Task: estimate the HSE result for a neutral Hf-on-Zr antisite (HfZr) in HfZrRuRh (space group F-43m) (calculated in a cell of 32 atoms).
Answer: density of states within about 0.4 eV of the Fermi level 0.642 states/eV per atom

Task: estimate the r²SCAN result for Sc6CuAuAl4 (space group I4/mmm).
Answer: density of states within about 0.4 eV of the Fermi level 0.625 states/eV per atom, shear modulus (Hill average) 43.21 GPa, Young's modulus (Hill average) 111.5 GPa, Poisson's ratio (Hill average) 0.290, longitudinal speed of sound in a polycrystal 5.596 km/s and transverse speed of sound in a polycrystal 3.046 km/s

Q: What does r²SCAN give for a Li dopant on an Au site (LiAu) in YAuGa6 (space group P4/mmm) (1/4 substitution)?
A: The density of states within about 0.4 eV of the Fermi level is 0.237 states/eV per atom.

Q: What does r²SCAN give for a vanadium dopant on a Ta site in Ta3W5 (space group Im-3m) (1/12 substitution)?
A: The density of states within about 0.4 eV of the Fermi level is 0.548 states/eV per atom.

Task: estimate the DFT-LDA result for a Pt dopant on a Mo site (PtMo) in WC-type molybdenum monocarbide (1/18 substitution).
Answer: density of states within about 0.4 eV of the Fermi level 0.276 states/eV per atom

Q: What does PBEsol+SOC give for Ca2PdO4 (space group Fd-3m)?
A: The density of states within about 0.4 eV of the Fermi level is 1.018 states/eV per atom.

Task: estimate the r²SCAN result for a Sc dopant on a Ca site (ScCa) (next to 12 Al, 3 Ba and 1 Ca) in ordered Ba0.25Ca0.75Al2 (space group P3m1) (1/9 substitution).
Answer: density of states within about 0.4 eV of the Fermi level 0.473 states/eV per atom

Q: What does GGA-PBEsol give for MgTi3Co4 (space group R-3m)?
A: The density of states within about 0.4 eV of the Fermi level is 0.759 states/eV per atom, the spin polarisation near the Fermi level is 20.82 % and the largest spin moment on one atom is 0.620 μB.

Task: estimate the r²SCAN-L result for a neutral C-on-Si antisite (CSi) (next to 3 C) in Si3C (space group P-3m1) (calculated in a cell of 32 atoms).
Answer: density of states within about 0.4 eV of the Fermi level 0.158 states/eV per atom

Q: What does GGA-PBEsol give for V6BC3 (space group C2/m)?
A: The density of states within about 0.4 eV of the Fermi level is 0.488 states/eV per atom, the shear modulus (Hill average) is 153.3 GPa, the Young's modulus (Hill average) is 387.7 GPa, the highest zone-centre vibration of the computed cell is 805.5 cm⁻¹, the energy of mixing from V3C2 and V3B2 in the Cmcm structure is 49.71 meV/atom and the Poisson's ratio (Hill average) is 0.265.

Task: estimate the r²SCAN result for Si substituting for In (4-fold site) in Ba2AuIn3Al4 (space group P-4m2) (16.7% Si) (remark: doubtful).
Answer: density of states within about 0.4 eV of the Fermi level 0.319 states/eV per atom

Task: estimate the DFT-LDA result for a Sb dopant on a Se site (SbSe) in 2H-tantalum diselenide (1/16 substitution) (remark: doubtful: the cells may differ in a second way, such as a distortion that only some of them made, so their differences needn't come from the stated change).
Answer: density of states within about 0.4 eV of the Fermi level 0.691 states/eV per atom